First-principles data

| Crystal | Symmetry | Method | Result |
|---|---|---|---|
| tetragonal Pd8Si3Ge | No. 107 | HISS | theoretical bandgap energy 0.00 eV |
| monoclinic In2Ti2O7 | No. 12 | DFT-PBEsol | G_VRH 43.07 GPa; isotropic Young's modulus in the Voigt–Reuss–Hill (VRH) scheme 116.8 GPa; Poisson's ratio (Voigt–Reuss–Hill average) 0.356; longitudinal acoustic velocity (polycrystalline average) 6.312 km s⁻¹; polycrystalline shear wave velocity 2.985 km s⁻¹; Debye temperature (elastic) 418.3 K |